Simulation summary

formula	space group	case	theory	remark	surface formation energy [J/m²]	expt.
intermetallic LaCo₄Ru(131) surface	Cmmm	-	DFT-PBEsol	-	2.0	-
CuMn₂S₃ (copper manganese sulfide)	Ibam	(130)-oriented surface	DFT (r2SCAN)	-	0.4	-
ordered Hg₀.₂Zn₀.₈Se(201̄) surface	P2₁	-	r2SCAN+rVV10	-	0.5	-
YFeRu	Imma	(001) surface	DFT (r2SCAN)	-	1.8	-
La3MoO6	R-3	(21-34) surface	r2SCAN+U	-	1.0	-
Tl₄In₂Se₅ (thallium indium selenide)	P31m	(112̄0)-oriented surface	r2SCAN+rVV10	-	0.4	-
hcp Fe(202̄1) surface	-	-	DFT (r2SCAN)	perhaps lowered by a distortion	1.8	Fe (Im-3m): mean surface energy = 1.95 J/m² (in ultra high vacuum or helium)
Cs4MnCl6	R-3c	(11-20) surface	r2SCAN+U+rVV10	-	0.2	-
La₃RhSe₂ (lanthanum rhodium selenide)	P3̄m1	(011̄3)-oriented surface	DFT (r2SCAN)	-	0.7	-
intermetallic Co₃Ni₄Pt(0001) surface	P6̄m2	-	DFT (r2SCAN)	-	2.1	-
ScBN₂(110) surface	I4̄2d	-	DFT (r2SCAN)	-	0.6	-
intermetallic Ta₄Mn₅CoAl₂(211) surface	Amm2	-	DFT (r2SCAN)	-	2.7	-
BaLa₃Y₂ScHfO₁₂(100) surface	P1	-	DFT (r2SCAN)	-	1.2	-
ordered Ge₀.₅Si₀.₅S₂(001) surface	I4̄	-	DFT (r2SCAN)	-	0.6	-
Ti₁₂Mn₁₂N₅ (titanium manganese nitride)	F4̄3m	(110)-oriented surface	DFT-PBEsol	-	2.9	-
Cr₂UO₆ (chromium uranium oxide)	P3̄1m	(101̄0)-oriented surface	DFT (r2SCAN)	-	1.7	-